An O atom (bonded to 1 In and 2 Ga; to 1 In and 3 Ga without the defect; 2.52 Å from the defect) at an O vacancy (charge +2; the missing O was bonded to 2 In and 1 Ga; nearest metals Ga at 2.4 Å, In at 2.5 Å, In at 2.5 Å, Ga at 3.0 Å and Zn at 3.1 Å) in amorphous InGaZnO4 was studied in HSE06 on r2SCAN geometries (remark: such values missed their lab check; a learned potential made the glass), where its ¹⁷O quadrupolar coupling constant C_Q equals 3.84 MHz. An O atom (bonded to 2 In and 2 Zn; 3.26 Å from the defect) at interstitial H (charge -1; as H on metal; nearest metals Ga at 1.9 Å, In at 2.0 Å, Zn at 2.5 Å, In at 3.0 Å and In at 3.1 Å) in amorphous InGaZnO_x (In/Ga/Zn molar ratio 2/1/1) was studied in DFT (r2SCAN) (remark: such values missed their lab check; a learned potential made the glass; usually not the lowest form at this charge), where its ¹⁷O quadrupolar coupling constant C_Q equals -0.85 MHz and its asymmetry parameter η of the electric field gradient tensor equals 0.18. An O atom (bonded to 1 In and 2 Ga; 2.66 Å from the defect) at interstitial H (charge +1; as a hydroxyl; nearest metals Ga at 2.4 Å, Ga at 2.5 Å, Ga at 2.5 Å, Ga at 2.7 Å and In at 3.2 Å) in amorphous InGaZnO_x (In/Ga/Zn molar ratio 1/3/2) was studied in HSE06 on r2SCAN geometries (remark: such values missed their lab check; a learned potential made the glass), where its ¹⁷O quadrupolar coupling constant C_Q equals 5.60 MHz. Within DFT (r2SCAN), an O atom (bonded to 1 In and 3 Zn at 1.85 to 2.20 Å) in amorphous In-Ga-Zn oxide (In:Ga:Zn = 1:1:4) (defect-free, quenched sample 2) (remark: such values missed their lab check; a learned potential made the glass) is found to have a ¹⁷O quadrupolar coupling constant C_Q of 1.87 MHz and an asymmetry parameter η of the electric field gradient tensor of 0.49. An O atom (bonded to 1 In and 2 Ga at 1.81 to 2.30 Å) in amorphous In-Ga oxide (In:Ga = 1:1) (defect-free, quenched sample 2) was studied in LAK on r2SCAN geometries (remark: such values missed their lab check; a learned potential made the glass), where its ¹⁷O quadrupolar coupling constant C_Q equals 5.87 MHz. Within DFT (r2SCAN), an O atom (bonded to 1 In, 1 Ga and 2 Zn at 1.86 to 2.24 Å) in amorphous InGaZnO_x (In/Ga/Zn molar ratio 5/1/6) (pristine, quenched model 3) (remark: such values missed their lab check; a learned potential made the glass) is found to have a ¹⁷O quadrupolar coupling constant C_Q of -3.99 MHz and an asymmetry parameter η of the electric field gradient tensor of 0.88. Within DFT (r2SCAN), an O atom (bonded to 1 In and 3 Zn; 3.55 Å from the defect) at an O vacancy (charge +2; the missing O was bonded to 4 Zn; nearest metals Zn at 1.9 Å, Zn at 2.0 Å, Zn at 2.1 Å, Zn at 2.5 Å and Zn at 2.9 Å) in amorphous In-Zn-O with In:Zn = 1:5 (remark: such values missed their lab check; a learned potential made the glass; the sign means little, as η is near 1) is found to have a ¹⁷O quadrupolar coupling constant C_Q of 1.70 MHz and an asymmetry parameter η of the electric field gradient tensor of 0.97. Within DFT (r2SCAN), an O atom (bonded to 2 In, 1 Ga and 1 Zn; 2.76 Å from the defect) at interstitial H (charge +1; as a hydroxyl; nearest metals Zn at 2.2 Å, Zn at 2.6 Å, In at 2.6 Å, In at 2.7 Å and In at 2.8 Å) in amorphous InGaZnO_x (In/Ga/Zn molar ratio 4/2/3) (remark: such values missed their lab check; a learned potential made the glass) is found to have a ¹⁷O quadrupolar coupling constant C_Q of 3.30 MHz and an asymmetry parameter η of the electric field gradient tensor of 0.81. Within LAK on r2SCAN geometries, an O atom (bonded to 2 Ga and 1 Zn; to 1 In, 2 Ga and 1 Zn without the defect; 3.29 Å from the defect) at interstitial H (charge +1; as a hydroxyl; nearest metals Zn at 2.5 Å, In at 2.5 Å, Zn at 2.7 Å, In at 2.8 Å and Ga at 3.5 Å) in amorphous InGaZnO_x (In/Ga/Zn molar ratio 3/1/2) (remark: such values missed their lab check; a learned potential made the glass; includes a lasting rearrangement of the glass) is found to have a ¹⁷O quadrupolar coupling constant C_Q of 4.28 MHz. An O atom (of a hydroxyl; neighbours Zn at 1.95 Å (which has 4 O), Ga at 2.04 Å (5 O), In at 2.62 Å (4 O); H at 0.981 Å; 0.98 Å from the defect) at interstitial H (charge -1; as a hydroxyl; nearest metals Zn at 2.4 Å, Ga at 2.6 Å, Ga at 2.7 Å, Zn at 3.0 Å and Ga at 3.0 Å) in amorphous InGaZnO_x (In/Ga/Zn molar ratio 1/1/2) was studied in LAK on r2SCAN geometries (remark: such values missed their lab check; a learned potential made the glass; metals trap two of the electrons, and in HSE06 such forms are almost never as stable as charge +1), where its ¹⁷O quadrupolar coupling constant C_Q equals -6.24 MHz and its asymmetry parameter η of the electric field gradient tensor equals 0.68.